First-principles data

r²SCAN+rVV10 predicts that Rh on Bi's site in rhombohedral Bi2Te3 (R-3m) has a QTAIM charge of the Rh atom with the defect in the 0 charge state of 0.00 e.
r²SCAN on HSE06 geometries predicts that niobium at a substitutional site in carbon (Fd-3m) (charge 0, spin 1/2, about D2d symmetry, nucleus: C with 4 C at 1.49 to 1.56 Å, 2.6 Å from the atom with the most spin, mean of 8 alike) (remark: in a test radical the isotropic part was over 25% off the all-electron value) has an isotropic ¹³C hyperfine coupling constant of 40.0 MHz and a ¹³C anisotropic hyperfine parameter b (A∥ = a + 2b) of 1.88 MHz.
rev-vdW-DF2 gives Mo((CH3)3CN)2Cl2 adsorbed on Mo(110) precovered with 6.8 Cl per nm² (1.75 nm² of surface per periodic cell) (remark: a ligand has nearly left the adsorbed molecule) a d_max(Mo-Cl) within the adsorbate of 2.96 Å.
RPBE on r²SCAN geometries gives the recoil ejection of TiO from the surface of initially bare TiN(100), then modified (N replaced by 2 O: 11.2 per nm²) (kick along the outward normal to the group TiO as a whole with ligands that it shared with its neighbours, which has 4 Ti-O and 2 O-Ti bonds to the surface and whose Ti lies 0.44 Å below the highest atom, 0.71 nm² cell at 0 K) (remark: not checked against measurements) an unrelaxed removal energy of neutral TiO (all atoms fixed) of 9.40 eV.
r²SCAN with a full core hole predicts that an O atom (neighbours Ga at 1.86 Å (which has 4 O), Ga at 1.90 Å (5 O), In at 2.28 Å (6 O), In at 2.45 Å (6 O)) in amorphous oxide of In and Ga in the atomic ratio 2:1 (pristine structure from quench run 2, 1 eV line broadening, absolute energy scale set by the measured peak of ZnO) (remark: not checked against measurements; a learned potential made the glass) has an absolute height of the 1st of 2 peaks in the oxygen K-edge absorption spectrum of 1.23 Mb and a X-ray absorption cross-section σ at the 2nd of 2 O K-edge peaks of 0.98 Mb.
RPBE//rev-vdW-DF2 gives CH3OH* → CH2OH* + H* on Rh(111) at a MeCp precoverage of 1.9 nm⁻² (1.57 nm² of surface per periodic cell) (remark: it binds differently on the clean surface; the clean surface's cell may differ in width) an ETS(covered) − ETS(clean), both relative to the gas phase of 0.12 eV.
HISS predicts that a regular O atom near the interface of amorphous Al2O3 on ZnO(11-20) (5.3 Å into the amorphous Al2O3 from interface 2, total charge +1, reaction: among the atoms of O-H, a step that breaks O-Al, Al-O, Al-O, Al-O and O-H and forms O-H, Al-O, Al-O, Al-O, Al-O and Al-O) (remark: one path at one site in one model; not checked against measurements) has a ΔE = E_final − E_initial of 1.35 eV.
r²SCAN+rVV10 gives ZrO2 + 3.12 at.% Zn + 3.12 at.% Mo (cation basis), orthorhombic Pbca, antipolar (0 GPa, Zr30ZnMoO64 quasirandom supercell, single configuration) an effective coordination of O atoms of 3.4 and a mean bond length at O sites of 2.134 Å.
GGA-PBEsol predicts that antipolar orthorhombic ZrO2 (space group Pbca) in which vanadium substitutes for 3.12% of the cations and nitrogen for 1.56% of the anions (0 GPa, Zr31VO63N quasirandom supercell, single configuration) (remark: not checked against measurements) has an E − E_Pca2_1 of -6.8 meV per formula unit.
PBE0-D3(BJ)//ωB97X-D3(BJ) predicts that the reaction of TaCl5 with CH3CH2OH to form Ta(CH3CH2O)Cl4 and HCl in the gas phase (remark: the same calculation in ωB97M-V missed its lab check on activation energies) has an activation enthalpy ΔH‡ at 298 K for the singlet pathway from isolated reactants of -16.6 kJ/mol.
r²SCAN on HSE06 geometries gives a magnesium–nitrogen defect pair (Mg(Ti)–N(O)) in anatase (titania) (charge 0, spin 1/2, about Cs symmetry, nucleus: Mg with 5 O at 1.95 to 2.09 Å, part of the defect, 2.71 Å from the atom with the most spin) an e²qQ/h for ²⁵Mg of 10.3 MHz and an atomic spin population (Voronoi partitioning) of -0.001 electrons.
r²SCAN gives an O vacancy holding one H in amorphous In-Mg oxide (In:Mg = 5:1) (charge +1, with H bonded to In at 2.05 Å, In at 2.16 Å, and 2.56 Å from the nearest O) (remark: a learned potential made the glass; this method's wavenumbers just missed their lab check) a highest H vibrational frequency in the harmonic approximation of 963 cm-1 and a QTAIM charge of H of -0.50 e.
harmonic transition-state theory on RPBE//rev-vdW-DF2 predicts that MoBr4* → MoBr3* + Br* on Si-terminated Mo3Si(110) with 8.9 Si/nm² preadsorbed (1.35 nm² of surface per periodic cell) (remark: an adsorbed state may be short-lived; the saddle has no imaginary mode on a rigid slab; may be too fast, as any rise to the separated fragments isn't counted) has a log10(kf/s⁻¹) at 200 °C of 12.2, a log10(kf/s⁻¹) at 300 °C of 12.2 and a log10(kf/s⁻¹) at 400 °C of 12.2.
HISS predicts that a Ga vacancy near the SiO2/GaN(1-100) interface (depth 3.4 Å in GaN from interface 2, 4 N nearest neighbours) (remark: one site in one model; a metastable level in HSE06; the defect moves or rebonds away from this site; the same calculation in HSE06 missed its lab check) has a +3/0 trap level above the GaN valence band edge of 1.12 eV.
ωB97M-V/C-PCM//B3LYP-D4 gives the wet-etch step in which H3PO4 in water breaks the Si-O bond of the SiO2 cluster model Si(OSiH3)F2-OSiH3 (no extra explicit H2O, [etchant] = 1 M, alternative associative pathway, not the lowest found) (remark: this method missed its lab check) an overall free-energy barrier ΔG‡ (25 °C, largest climb from the reactants or any earlier minimum) of 62.9 kJ/mol.
rev-vdW-DF2 predicts that the band of the O-H stretch of weakly hydrogen-bonded OH bonded to Si (one mode per cell) at the reacting site after the step O-H* + O-Hf(NEtMe)3* → (O)2Hf(NEtMe)2* + HNEtMe (earlier: Hf(NEtMe)4 binds at O-H and loses NEtMe as HNEtMe) on amorphous SiO2 with 4.1 OH per nm² (1.5 nm² cell) (remark: one small patch, and a learned potential made the glass; the product may have lower forms) has a mean length of the bonds involved in the stretch of 0.976 Å.